Calculated properties

As₂V₂O₇ (space group P2₁/c, No. 14)
functional: PBE+U
a-axis length: 4.901 Å
lattice parameter b: 10.64 Å
c: 5.494 Å
angle β between the conventional lattice vectors a and c: 95.90 deg